{"formula": "free-standing α-PbO₂-type (Pbcn) GeO₂(100) slab with 6 cation layers", "case": "3 adsorbed H₂O per face per 25 Å² surface unit cell, indices based on a 4.3 × 5.3 × 4.8 Å unit cell", "xc": "r2SCAN+rVV10", "remark": "not checked against measurements; some molecules are loosely bound and turn easily; sensitive to the arrangement of H; the k-mesh can miss a band edge", "electron affinity (from the bulk band edge, face with the higher vacuum level) [eV]": 4.58, "electron affinity (from the bulk band edge, face with the lower vacuum level) [eV]": 4.49}
{"formula": "V_Si near the SiO₂/Si(111) interface", "case": "Δz = 3.8 Å into Si from interface 2, site with coordination 4 (all Si)", "xc": "TASK", "remark": "one site in one model; a nearby site is lower; a lower state of another sort isn't counted; includes a wider rearrangement of the stack; the defect moves or rebonds away from this site; the same calculation in HSE06 missed its lab check", "effective correlation energy U (charge 0) [eV]": 0.89, "effective correlation energy U (charge -1) [eV]": 0.20}
{"formula": "AlN(10-10), with one NH2 on each top Al and one H on each top N", "case": "band of the Al-N stretch of NH2 bonded to Al (the higher in wavenumber of 2 such; one mode per cell) at the reacting site before the step N-H* + MoO2Cl2 → N-MoO2Cl* + HCl, 0.9 nm² cell", "xc": "rev-vdW-DF2", "mean length of the stretching bonds [Å]": 1.844}
{"formula": "ordered Hf₀.₅Zr₀.₅O₂", "sg": "Pc", "case": "pair made of an O monovacancy and a W dopant on a Hf site, polar orthorhombic phase, Hf and Zr in alternate (001) planes, charge -1, spin 1/2, on the O site with 1 Hf and 2 Zr at a mean 2.11 Å, about C1 symmetry, nucleus: O with 2 Zr at 2.10 to 2.17 Å, 1 Hf at 2.18 Å and 1 W at 2.28 Å, 2.28 Å from the atom with the most spin", "xc": "hybrid DFT (HSE06)", "remark": "this charge is never the stable one; the ground state is unsure", "isotropic ¹⁷O hyperfine coupling a [MHz]": -2.61, "axial ¹⁷O hyperfine coupling b (A∥ = a + 2b) [MHz]": -3.17, "quadrupole coupling eQVzz/h of ¹⁷O [MHz]": -2.20, "field-gradient asymmetry η": 0.48, "net spin on the atom (in its Voronoi cell) [electrons]": 0.025, "net p spin on the atom (in its PAW sphere) [electrons]": 0.005}
{"formula": "the reaction (CH3)2NNH2* → CH3N(CH2)NH2* + H* on Ru(0001) precovered with 1.3 cod per nm²", "case": "1.59 nm² cell, cod: 1,5-cyclooctadiene", "xc": "harmonic transition-state theory on RPBE//rev-vdW-DF2", "remark": "may be too fast, as any rise to the separated fragments isn't counted", "log10 of the forward rate constant in s⁻¹ (200 °C)": 6.2, "log10 of the forward rate constant in s⁻¹ (300 °C)": 7.3, "log10 of the forward rate constant in s⁻¹ (400 °C)": 8.1}
{"formula": "wurtzite GaN", "sg": "P63mc", "case": "interstitial As, charge +3", "xc": "hybrid DFT (HSE06)", "on-site force constant of As (softest direction) [eV/Å²]": 14.4, "on-site force constant of As (intermediate direction) [eV/Å²]": 20.3, "on-site force constant of As (stiffest direction) [eV/Å²]": 33.1}
{"formula": "vacuum-separated Hf₀.₅Zr₀.₅O₂ (100) slab containing 6 cation planes and constructed from the non-centrosymmetric orthorhombic structure (space group Pca2_1)", "case": "polar axis c, alternating Hf and Zr cation planes, 1×2 surface supercell, unpassivated, 2 Sc_Hf + 1 V_O per 51 Å² cell, dopants in the middle layers", "xc": "r2SCAN on r2SCAN+rVV10 geometries", "remark": "not checked against measurements; the doped film is only metastable; includes a rearrangement of a face; its sign can depend on which middle layer the dopants took", "change on doping in the vacuum-level step (face with the higher vacuum level before doping minus face with the lower vacuum level before doping) [eV]": -0.25}
{"formula": "vacuum-separated HfO₂ (111) slab containing 6 cation planes and constructed from the non-centrosymmetric orthorhombic structure (space group Pca2_1)", "case": "polar axis c, with 1 × (OH⁻ added on the positive face and H⁺ added on the negative face), doped with 1 Al for Hf and 1 interstitial H per 45 Å² cell, dopants in the middle layers", "xc": "r2SCAN+rVV10", "remark": "not checked against measurements; sensitive to the arrangement of H; the k-mesh can miss a band edge", "ionisation energy (polarization's positive face) [eV]": 6.54, "ionisation energy (polarization's negative face) [eV]": 6.22, "electron affinity (polarization's positive face) [eV]": 2.11, "electron affinity (polarization's negative face) [eV]": 1.78, "calculated band gap (counting any surface states) [eV]": 4.4}
{"formula": "hydroxylated α-phase Al₂O₃ (11̄02) bearing 4.1/nm² terminal OH and 4.1/nm² bridging OH", "case": "ordered monolayer of the aminosilane C22H49NSi (O-H* + R-SiMe2(NMe2) → O-SiMe2R* + HNMe2, R = octadecyl)", "xc": "rev-vdW-DF2", "remark": "not checked against measurements; a small difference, which magnifies errors", "reaction energy per added molecule (on going from 2.05 to 2.74 per nm², negative if favourable) [eV]": -1.4}
{"formula": "the gas-phase oxidative addition Ru(C2H5)Cp(CO) + HBr → RuH(C2H5)CpBr(CO)", "xc": "ωB97X-D3(BJ)", "remark": "a species has a lower, rearranged form", "reaction entropy at 298 K and 1 bar [J/(mol K)]": -148.7, "zero-point contribution to the reaction enthalpy [kJ/mol]": 15.3}
{"formula": "O migration (inward) at IrSi(011) (Si termination)", "case": "axes b < a < c, the most weakly bound atom of an adsorbed layer of 5.1 O atoms/nm² (4 per cell), with the others left on the surface, from its most stable site on the surface to that up to 2.15 Å deep", "xc": "rev-vdW-DF2", "remark": "not checked against measurements; the layer reconstructs the surface, and other reconstructions may be lower; metastable, as a structure with a displaced host atom lies lower; a whole plane shifted sideways, so it may depend on the slab's size; rough, as the saddle is mainly a motion of other atoms; the saddle leads to a state with another adatom moved", "zero-point correction to the barrier [eV]": -0.03}
{"formula": "Li-doped zincblende Zn₀.₆₇Mg₀.₃₃O (4.17% cation substitution) with charge-compensating vacancies on 2.08% of the O sites", "case": "fully relaxed, single Zn₃₀Mg₁₆Li₂O₄₇ SQS", "xc": "HSE06 on r2SCAN+rVV10 geometries", "remark": "this method missed its lab check", "calculated band gap (counting any defect levels) [eV]": 3.0}
{"formula": "ZrSiO4", "sg": "I41/amd", "case": "Al on Si's site next to a vacancy of O, charge +1, atom: O with 1 Al at 1.72 Å and 2 Zr at 2.04 to 2.28 Å, 1.7 Å from the defect", "xc": "DFT (r2SCAN)", "Bader charge of O (ground state) [e]": -1.42, "change in the Bader charge of O (from the perfect crystal) [e]": 0.06}
{"formula": "second intermediate in the aqueous cleavage of the B-O bond of B(OH)F-OSi(OH)3 (a cluster model of borosilicate glass) by HF2⁻ with NH4⁺", "case": "3 further explicit waters, etchant at 1 mol/L, its parts already together, associative path; at this point: adduct", "xc": "ωB97M-V/SMD//B3LYP-D4", "B-O Wiberg bond order (bond to the leaving group)": 0.58, "intrinsic atomic orbital charge on the central B [e]": 1.02, "intrinsic atomic orbital charge on the leaving O [e]": -0.79}
{"formula": "a-InGaZnO (In:Ga:Zn = 1:4:1)", "case": "O atom (bonded to 1 In and 2 Ga at 1.82 to 2.10 Å) (the lower in coupling of 2 such), quenched sample no. 4, free of defects", "xc": "LAK on r2SCAN geometries", "remark": "such values missed their lab check; a learned potential made the glass", "quadrupole coupling C_Q of ¹⁷O [MHz]": 4.03}
{"formula": "hydroxylated m-HfO₂(1̄11) surface with terminal OH, bridging OH and H₂O coverages of 2.3, 2.3 and 2.3 nm⁻²", "case": "surface O atom (bonded to H and Hf, and to In of the adsorbate; level with the adsorbate-free surface's top heavy atom) beside the adsorbed product of the step O-H* + InMe3 → O-InMe2* + CH4, adsorbate coverage of 0.76 per nm²", "xc": "r2SCAN ΔSCF on r2SCAN+rVV10 geometries", "remark": "its lab check passed, but had no case like this; the product may have lower forms", "core-level O 1s binding energy (from the vacuum level of the adsorbate-free surface, calibrated to one measured line) [eV]": 536.15, "core-level O 1s binding-energy shift (relative to the substrate's own line) [eV]": 1.41, "initial-state part of the O 1s shift (relative to the substrate's own line) [eV]": 0.41, "final-state (screening) part of the O 1s shift (relative to the substrate's own line) [eV]": 1.00}
{"formula": "SrTiO₃ in the cubic Pm-3m structure with 6.25% of the Ti atoms replaced by Nb (1.0×10²¹ cm⁻³)", "case": "periodically repeated neutral dopants, lattice constants fixed at the undoped r2SCAN values, no SOC", "xc": "LAK on r2SCAN geometries", "remark": "not checked against measurements; forms that distort the whole host were lower", "Fermi level above the conduction band edge (undoped host with as many electrons in rigid bands) [eV]": 0.147, "density of states at the Fermi level (undoped host with as many electrons in rigid bands) [per eV per cm³]": 1.3e+22}
{"formula": "C_i near the SiO₂/Si₃N₄ interface", "case": "1.3 Å into the amorphous SiO2 from interface 2, bonded to 1 N + 1 O + 1 Si at charge +2, bonded to 1 O + 2 Si at charge -2", "xc": "DFT (r2SCAN)", "remark": "one site in one model; the defect moves or rebonds away from this site; the same calculation in HSE06 missed its lab check", "effective correlation energy U (charge -1) [eV]": 1.28}
{"formula": "a-InGaZnO (In:Ga:Zn = 1:1:2)", "case": "O atom (neighbours Zn at 1.88 Å (which has 4 O), Zn at 1.88 Å (4 O), Zn at 1.94 Å (4 O); 3.63 Å from the defect) at an O vacancy with one H 4.8 Å away (charge -1; as H on metal; the missing O was bonded to 1 In and 2 Zn; the metals nearest to the vacant site are In at 1.4 Å, Zn at 2.0 Å, Zn at 2.5 Å, Zn at 3.1 Å and Zn at 3.3 Å)", "xc": "LAK ΔSCF on r2SCAN geometries", "remark": "not checked against measurements; a learned potential made the glass; metals trap two of the electrons, and in HSE06 such forms are almost never as stable as charge +1; without the cell's charged background, about 0.2 eV higher per unit of positive charge", "core-level O 1s binding-energy shift (relative to its element's mean in the defect-free film) [eV]": -1.10}
{"formula": "H-passivated Ge(110)", "case": "reaction Ga(CH3)3(g) + H* → Ga(CH3)2* + CH4(g) (exchange with a surface group; the two bonds swap partners) at a surface Ge atom, periodic surface cell, 1.36 nm²", "xc": "r2SCAN+rVV10", "Ga-Ge distance at the transition state (a bond that the reaction forms) [Å]": 2.78, "C-H distance at the transition state (a bond that the reaction forms) [Å]": 1.57, "Ga-C distance at the transition state (a bond that the reaction breaks) [Å]": 2.14, "Ge-H distance at the transition state (a bond that the reaction breaks) [Å]": 1.95, "lower bound on the transition state's imaginary frequency [cm-1]": 1159}
{"formula": "tungsten carbide (WC)", "sg": "P6̄m2", "case": "vacancy-mediated migration of Hf, W-site substitutional–vacancy pair, vacancy also on the W site", "xc": "PBEsol on r2SCAN geometries", "remark": "the same calculation in r2SCAN missed its lab check; may not be converged with the cell's size", "activation energy of diffusion at a fixed vacancy concentration [eV]": 3.45}
{"formula": "amorphous indium zinc oxide with an atomic In:Zn ratio of 1:5", "case": "O atom (bonded to 1 In and 3 Zn; 3.71 Å from the defect) at interstitial H (charge +1; as a hydroxyl; nearest metals Zn at 2.2 Å, Zn at 2.4 Å, Zn at 2.4 Å, Zn at 2.7 Å and In at 2.7 Å)", "xc": "DFT (r2SCAN)", "remark": "such values missed their lab check; a learned potential made the glass; includes a lasting rearrangement of the glass", "quadrupole coupling C_Q of ¹⁷O [MHz]": 2.51, "field-gradient asymmetry η": 0.56}
{"formula": "gaseous Ti(CH2tBu)Cl3", "case": "name: trichloro(neopentyl)titanium", "xc": "r2SCAN-D4//ωB97X-D3(BJ)", "remark": "not checked against measurements", "vertical ionization energy [eV]": 9.43, "vertical electron affinity [eV]": 1.43, "adiabatic electron affinity [eV]": 1.95, "anion vertical detachment energy [eV]": 2.26}
{"formula": "the reaction NiI2* → NiI* + I* on Al-terminated Ni2Al3(10-11)", "xc": "RPBE//rev-vdW-DF2", "remark": "this method puts whole depositions too far uphill", "reaction energy (each species adsorbed separately) [eV]": -0.14}
{"formula": "a free-standing (001) film of 6 cation layers cut from monoclinic (P21/c) Hf0.5Zr0.5O2", "case": "Hf and Zr in alternate planes, 2×1 cell, bare, doped with 1 Sr for Hf and 1 O vacancy per 53 Å² cell, dopants in the second cation layer at the face with the lower vacuum level before doping", "xc": "one-shot HSE06 on r2SCAN+rVV10 orbitals and geometries", "remark": "not checked against measurements; includes a lasting rearrangement of the host", "solution energy (taking up rock-salt SrO and giving off monoclinic HfO2) [eV per Sr]": 0.326}
{"formula": "the reaction Ti(N(CH3)2)3* → Ti(N(CH3)2)2* + N(CH3)2* on Si/Ti-terminated C54-TiSi2(131) (axes a < b < c)", "xc": "optB88-vdW//rev-vdW-DF2", "remark": "this method puts whole depositions too far uphill", "reaction energy (each species adsorbed separately) [eV]": -0.15}
{"formula": "rutile TiO₂", "case": "Os dopant on a Ti site, charge +2, spin 1, about C2h symmetry, nucleus: Os with 6 O at 1.87 to 1.95 Å, part of the defect and with the most spin", "xc": "hybrid DFT (HSE06)", "remark": "transition-metal guests' couplings missed their lab check; much of the isotropic part may be the PAW potential's error; the PAW potential made test molecules' isotropic parts too large; the orbital term is left out, and may be large; the isotropic part lacks core polarization; in a test radical the isotropic part was over 25% off the all-electron value", "principal ¹⁸⁹Os hyperfine value (smallest in size) [MHz]": -244, "principal ¹⁸⁹Os hyperfine value (middle in size) [MHz]": -353, "principal ¹⁸⁹Os hyperfine value (largest in size) [MHz]": -362}
{"formula": "Ca-substituted Pbca HfO₂ (antipolar orthorhombic), Ca/(all cations) = 6.25%, compensating O vacancy site fraction = 3.12%", "case": "polar-phase (111) in-plane lattice, ε∥ = -2%, this phase in its lowest-energy epitaxial orientation, single quasirandom Hf₃₀Ca₂O₆₂ supercell", "xc": "DFT (PBEsol)", "remark": "not checked against measurements", "energy relative to the polar Pca21 film [meV per formula unit]": -23.8}
{"formula": "nonpolar Pbcn phase of HfO₂ with 12.5% of the cations replaced by Al, 6.25% by Si and 3.12% of the O atoms removed for charge neutrality", "case": "fully relaxed, single Hf₂₆Al₄Si₂O₆₂ SQS", "xc": "r2SCAN+rVV10", "remark": "not checked against measurements", "shortest edge of the pseudocubic cell [Å]": 4.885, "middle edge of the pseudocubic cell [Å]": 5.078, "longest edge of the pseudocubic cell [Å]": 5.490}
{"formula": "Ta2C", "sg": "P-3m1", "case": "Be on Ta's site, rich limits set by the pure elements or spontaneous vacancies, ignoring other compounds", "xc": "DFT (r2SCAN)", "remark": "not checked against measurements", "solution energy (Ta-rich, Be from bulk Be) [eV]": 3.34, "solution energy (C-rich, Be from bulk Be) [eV]": 2.24}
{"formula": "amorphous indium gallium oxide with an atomic In:Ga ratio of 1:1", "case": "O atom (bonded to 1 In and 2 Ga; 2.60 Å from the defect) at an O vacancy (charge +2; the missing O was bonded to 1 In and 2 Ga; nearest metals Ga at 1.8 Å, Ga at 2.3 Å, In at 2.5 Å, In at 3.1 Å and In at 3.4 Å)", "xc": "HSE06 on r2SCAN geometries", "remark": "such values missed their lab check; a learned potential made the glass", "quadrupole coupling C_Q of ¹⁷O [MHz]": 5.59}
{"formula": "sphalerite ZnTe", "case": "P dopant on a Zn site, [defect] = 1×10²⁰ cm⁻³, q = +1, ignoring scattering from mobile carriers", "xc": "r2SCAN + T-matrix and Boltzmann transport", "remark": "this method missed its lab check on dopants that give free carriers; the defect's scattering is probably a little low", "mean phonon-defect scattering rate (0.5 THz) [ns⁻¹]": 1.5, "mean phonon-defect scattering rate (1 THz) [ns⁻¹]": 100, "mean phonon-defect scattering rate (1.5 THz) [ns⁻¹]": 66, "mean phonon-defect scattering rate (2 THz) [ns⁻¹]": 41}